Computed values

HSE06 gives SmHgW2O8 in P-1 (remark: 4f levels left out) a calculated lowest direct bandgap of 4.16 eV and a calculated band-gap energy (incl. SOC) of 4.02 eV.

HSE06 gives NaZn2ScO4 in R-3m a calculated lowest direct bandgap of 3.79 eV.

PBE0 gives Cs2RbTa3O6(BO3)2 in Cm, No. 8 a calculated lowest direct bandgap of 5.33 eV, a calculated band-gap energy (incl. SOC) of 5.10 eV and a crystallographic density Dx of 6.70 g cm⁻³.

HSE06 predicts that BaCd2Zn2Se5 in P-4m2 has a calculated lowest direct bandgap of 2.21 eV.

HSE06 gives LaInW2O8 in I-4 a calculated lowest direct bandgap of 2.57 eV and a calculated band-gap energy (incl. SOC) of 2.35 eV.

HSE06 predicts that GaSiAsSe in R3m, No. 160 has a calculated lowest direct bandgap of 2.09 eV.

HSE06 gives GaO(OH) in Pmn21, No. 31 a calculated lowest direct bandgap of 3.65 eV. Experiment gives GaO(OH) (α, orthorhombic, Pnma) an optical gap of 5.27 eV (direct allowed, sol-gel film on quartz annealed at 300 C, UV-VIS absorption).

r2SCANh predicts that GeNbWO5N in Cc has a calculated lowest direct bandgap of 1.97 eV and a crystallographic density Dx of 6.51 g cm⁻³.

HSE06 gives chalcopyrite LiGaTe2 in I-42d a calculated lowest direct bandgap of 2.64 eV. Experiment gives it a band gap of 2.31 eV (chalcopyrite).

HSEsol predicts that tetragonal perovskite PbTiO3 has a calculated lowest direct bandgap of 3.92 eV and a crystallographic density Dx of 7.95 g cm⁻³. Experimentally, PbTiO3 (P4mm) has a density of 7.78 g/cm³ (ceramic).

HSE06 gives CsScIBr3 in P21/c, No. 14 a calculated lowest direct bandgap of 4.22 eV, a calculated band-gap energy (incl. SOC) of 3.98 eV, a crystallographic density Dx of 3.58 g cm⁻³ and a formation energy ΔEcp relative to the most competing phases of 22 meV per atom.

HSE06 gives Th2Hf2P2O5 in I4/mmm, No. 139 a calculated lowest direct bandgap of 0.64 eV and a calculated band-gap energy (incl. SOC) of 0.51 eV.